Simulation summary

We ran PBE0-D3(BJ)/SMD//B3LYP-D4 on the HF2⁻-induced splitting of the Si–N bond of the water-solvated silicon nitride cluster Si(NH2)2F-NHSiH3 (6 additional explicit H₂O, etchant at 1 mol L⁻¹, associative reaction path) (remark: this method missed its lab check; the change with temperature is unreliable; probably overstates the barrier, as another protonated group would leave first; ωB97M-V's Si-N barriers are far below those from measured etch rates) and found that its log10 of the Eyring rate per bond in s⁻¹ (80 °C, 1 mol/L of etchant) is 5.6.

We ran r²SCAN-D4/SMD//B3LYP-D4 on the aqueous cleavage of the Si-O bond of SiH2(OH)-OSiH3 (a cluster model of hydrogen silsesquioxane) by HF (3 further explicit waters, etchant at 1 mol/L, associative path) (remark: this method missed its lab check; the change with temperature is unreliable) and found that its log10 of the Eyring rate per bond in s⁻¹ (80 °C, 1 mol/L of etchant) is 5.8.

When the aqueous Si(OH)2F-OSiH3 + HF + H3O⁺ reaction (Si–O cleavage, SiO2 cluster model) (associative route in 1 M pre-associated etchant with 3 extra explicit solvent waters) is calculated with r²SCAN-D4/SMD//B3LYP-D4 (remark: this method missed its lab check; the change with temperature is unreliable), the log10 of the Eyring rate per bond in s⁻¹ (80 °C, 1 mol/L of preassociated etchant) is 3.4.

We ran PBE0-D3(BJ)/SMD//B3LYP-D4 on Si–Si bond cleavage by water in the Si cluster model Si(SiH3)F2-SiH3 in the aqueous phase (3 additional explicit water molecules, pure water, associative mechanism) (remark: this method missed its lab check; the change with temperature is unreliable) and found that its log10 of the Eyring rate per bond in s⁻¹ (80 °C, in pure water) is 0.1 and its log10 of the Eyring rate per bond in s⁻¹ (160 °C, in pure water) is 0.9.

When Si–O bond cleavage in SiF3-OSiH3 (a cluster model of SiO2) by H2SO4 in aqueous solution (associative route in 1 M pre-associated etchant with 3 extra explicit solvent waters) is calculated with r²SCAN-D4/SMD//B3LYP-D4 (remark: this method missed its lab check; the change with temperature is unreliable), the log10 of the Eyring rate per bond in s⁻¹ (80 °C, 1 mol/L of preassociated etchant) is 2.0 and the log10 of the Eyring rate per bond in s⁻¹ (160 °C, 1 mol/L of preassociated etchant) is 2.3.

When the cleavage of the Ge–Si bond by aqueous OH⁻ in the GeF3-SiH3 cluster model of SiGe (3 additional explicit H₂O, etchant at 1 mol L⁻¹, associative reaction path) is calculated with LC-ωPBE-D3(BJ)/SMD//B3LYP-D4 (remark: this method missed its lab check; the change with temperature is unreliable; ωB97M-V's barriers for Ge and SiGe are far above those from measured etch rates), the log10 of the Eyring rate per bond in s⁻¹ (80 °C, 1 mol/L of etchant) is -11.0.

When Si–O bond cleavage in Si(OSiH3)(OH)2-OSiH3 (a cluster model of SiO2) by HCl in aqueous solution (associative route in 1 M pre-associated etchant with 3 extra explicit solvent waters) is calculated with ωB97M-V/C-PCM//B3LYP-D4 (remark: this method missed its lab check; the change with temperature is unreliable), the log10 of the Eyring rate per bond in s⁻¹ (80 °C, 1 mol/L of preassociated etchant) is -1.0.

We ran DLPNO-CCSD(T)/CBS//B3LYP-D4 plus ωB97M-V/SMD solvation on H2O2 oxidation of the Si–H bond of the Si model cluster Si(SiH3)3–H in water (stepwise oxidation mechanism, 3 additional explicit waters, etchant concentration 1 mol/L) (remark: this method missed its lab check; the change with temperature is unreliable) and found that its log10 of the Eyring rate per bond in s⁻¹ (80 °C, 1 mol/L of etchant) is -11.7.

When the attack of aqueous F⁻ that breaks the Ge–Ge bond of the SiGe cluster model GeH(SiH3)2-GeH3 (microsolvated by 3 additional H2O, c(etchant) = 1 mol/L, direct path without an adduct) is calculated with r²SCAN-D4/SMD//B3LYP-D4 (remark: this method missed its lab check; the change with temperature is unreliable; ωB97M-V's barriers for Ge and SiGe are far above those from measured etch rates), the log10 of the Eyring rate per bond in s⁻¹ (80 °C, 1 mol/L of etchant) is -11.5.

When the aqueous cleavage of the Si-H bond of Si(GeH3)2(OH)-H (a cluster model of SiGe) by HF2⁻ (3 further explicit waters, etchant at 1 mol/L, associative path) is calculated with r²SCAN-D4/SMD//B3LYP-D4 (remark: this method missed its lab check; the change with temperature is unreliable), the log10 of the Eyring rate per bond in s⁻¹ (80 °C, 1 mol/L of etchant) is 4.3.

We ran LC-ωPBE-D3(BJ)/SMD//B3LYP-D4 on the aqueous cleavage of the Ti-O bond of Ti(OH)3-OTi(OH)3 (a cluster model of TiO2) by water (3 further explicit waters, in pure water, hydrolysis) (remark: this method missed its lab check; the change with temperature is unreliable; the metal has fewer neighbors than in many solids, so may react far more easily than its film; the metal may hold too few waters; ωB97M-V's barriers on metals are below measured ones; forms with a further bridge, which can be much lower, were left out) and found that its log10 of the Eyring rate per bond in s⁻¹ (80 °C, in pure water) is 4.4 and its log10 of the Eyring rate per bond in s⁻¹ (160 °C, in pure water) is 4.2.

We ran LC-ωPBE-D3(BJ)/SMD//B3LYP-D4 on the aqueous cleavage of the Al-O bond of [Al(H2O)5-OH2]³⁺ by water (+3 explicit H2O, pure H2O, H2O exchange) (remark: this method missed its lab check; the change with temperature is unreliable; continuum solvation is poor at so high a charge; ωB97M-V's barriers on metals are below measured ones) and found that its log10 of the Eyring rate per bond in s⁻¹ (80 °C, in pure water) is 4.4 and its log10 of the Eyring rate per bond in s⁻¹ (160 °C, in pure water) is 6.1.

When the Ge–Si bond-breaking reaction in the etching of SiGe by aqueous HF2⁻ with NH4⁺, modeled by the GeH2(SiH3)-SiH3 cluster (microsolvated by 3 additional H2O, c(preassociated etchant) = 1 mol/L, direct path without an adduct) is calculated with PBE0-D3(BJ)/SMD//B3LYP-D4 (remark: this method missed its lab check; the change with temperature is unreliable; ωB97M-V's barriers for Ge and SiGe are far above those from measured etch rates), the log10 of the Eyring rate per bond in s⁻¹ (80 °C, 1 mol/L of preassociated etchant) is -13.0.

We ran r²SCAN-D4/SMD//B3LYP-D4 on the aqueous cleavage of the Si-N bond of Si(NH2)2-NH in the ring Si(NH2)2NH(SiH2NH) (a cluster model of silicon nitride) by OH⁻ (3 further explicit waters, etchant at 1 mol/L, associative path) (remark: this method missed its lab check; the change with temperature is unreliable; ωB97M-V's Si-N barriers are far below those from measured etch rates) and found that its log10 of the Eyring rate per bond in s⁻¹ (80 °C, 1 mol/L of etchant) is 3.6.

When the aqueous cleavage of the Ge-H bond of GeH(GeH3)2-H (a cluster model of germanium) by water (4 further explicit waters, in pure water, direct path with no adduct) is calculated with ωB97M-V/C-PCM//B3LYP-D4 (remark: this method missed its lab check; the change with temperature is unreliable; ωB97M-V's barriers for Ge and SiGe are far above those from measured etch rates), the log10 of the Eyring rate per bond in s⁻¹ (80 °C, in pure water) is -19.2 and the log10 of the Eyring rate per bond in s⁻¹ (160 °C, in pure water) is -15.1.

When the aqueous oxidation of the Si-Ge bond of SiH-Ge at a corner of a ten-atom cage cut from silicon and capped with H, as on a (111) face, with Si elsewhere (a cluster model of SiGe) by HO2⁻ (stepwise oxidation mechanism, 3 additional explicit waters, etchant concentration 1 mol/L) is calculated with PBE0-D3(BJ)/SMD//B3LYP-D4 (remark: this method missed its lab check; the change with temperature is unreliable; ωB97M-V's barriers for Ge and SiGe are far above those from measured etch rates), the log10 of the Eyring rate per bond in s⁻¹ (80 °C, 1 mol/L of etchant) is 3.4.

We ran PBE0-D3(BJ)/SMD//B3LYP-D4 on the oxidation of the Si–Si bond in the silicon cluster model SiHF2-SiH3 by HO2⁻ in aqueous solution (stepwise oxidation mechanism, 3 additional explicit waters, etchant concentration 1 mol/L) (remark: this method missed its lab check; the change with temperature is unreliable; another path, with a much lower barrier, may be taken instead) and found that its log10 of the Eyring rate per bond in s⁻¹ (80 °C, 1 mol/L of etchant) is 7.5.

When Si–N bond cleavage by H2O, aided by H2PO4⁻(aq), in the Si(NH2)3-N(SiH3)2 cluster model of silicon nitride (3 additional explicit H₂O, etchant at 1 mol L⁻¹, associative reaction path) is calculated with PBE0-D3(BJ)/SMD//B3LYP-D4 (remark: this method missed its lab check; the change with temperature is unreliable; probably overstates the barrier, as another protonated group would leave first; a lower path may exist; ωB97M-V's Si-N barriers are far below those from measured etch rates), the log10 of the Eyring rate per bond in s⁻¹ (80 °C, 1 mol/L of etchant) is -4.8 and the log10 of the Eyring rate per bond in s⁻¹ (160 °C, 1 mol/L of etchant) is -1.3.

When the aqueous-phase reaction of HF with SiH(OSiH3)2–OSiH3 (hydrogen silsesquioxane cluster model) that breaks the Si–O bond (3 additional explicit H₂O, etchant at 1 mol L⁻¹, associative reaction path) is calculated with ωB97M-V/C-PCM//B3LYP-D4 (remark: this method missed its lab check; the change with temperature is unreliable), the log10 of the Eyring rate per bond in s⁻¹ (80 °C, 1 mol/L of etchant) is 0.7.

When the aqueous cleavage of the Si-O bond of SiF2-O in the ring SiF2O(SiH2O)3 (a cluster model of SiO2) by HF (3 additional explicit H₂O, etchant at 1 mol L⁻¹, associative reaction path) is calculated with r²SCAN-D4/SMD//B3LYP-D4 (remark: this method missed its lab check; the change with temperature is unreliable), the log10 of the Eyring rate per bond in s⁻¹ (80 °C, 1 mol/L of etchant) is 5.4.

When Ga(OH)2(H2O)–PH2 + H3O⁺(aq) (Ga–P acid hydrolysis, GaP cluster model) (hydrolysis in 1 M etchant with 4 extra explicit solvent waters) is calculated with LC-ωPBE-D3(BJ)/SMD//B3LYP-D4 (remark: this method missed its lab check; the change with temperature is unreliable; the metal has fewer neighbors than in many solids, so may react far more easily than its film; the metal may hold too few waters; ωB97M-V's barriers on metals are below measured ones), the log10 of the Eyring rate per bond in s⁻¹ (80 °C, 1 mol/L of etchant) is 4.7 and the log10 of the Eyring rate per bond in s⁻¹ (160 °C, 1 mol/L of etchant) is 5.2.

We ran r²SCAN-D4/SMD//B3LYP-D4 on the aqueous cleavage of the Si-O bond of Si(CH3)2(CH2OC(O)(C(CH3)(=CH2)))-OCH3 by acid hydrolysis with H3O⁺ (3 further explicit waters, etchant at 1 mol/L, associative path) (remark: this method missed its lab check; the change with temperature is unreliable) and found that its log10 of the Eyring rate per bond in s⁻¹ (80 °C, 1 mol/L of etchant) is 2.7 and its log10 of the Eyring rate per bond in s⁻¹ (160 °C, 1 mol/L of etchant) is 2.6.

We ran r²SCAN-D4/SMD//B3LYP-D4 on the aqueous cleavage of the Ge-N bond of Ge(OH)3-NHGeH3 (a cluster model of germanium oxynitride) by acid hydrolysis with H3O⁺ (3 additional explicit H₂O, etchant at 1 mol L⁻¹, associative reaction path) (remark: this method missed its lab check; the change with temperature is unreliable) and found that its log10 of the Eyring rate per bond in s⁻¹ (80 °C, 1 mol/L of etchant) is 6.6 and its log10 of the Eyring rate per bond in s⁻¹ (160 °C, 1 mol/L of etchant) is 6.5.

When the oxidation of the Si–H bond in SiH2F-H by HO2⁻ in water (stepwise oxidation mechanism, 3 additional explicit waters, etchant concentration 1 mol/L) is calculated with r²SCAN-D4/SMD//B3LYP-D4 (remark: this method missed its lab check; the change with temperature is unreliable), the log10 of the Eyring rate per bond in s⁻¹ (80 °C, 1 mol/L of etchant) is 7.6.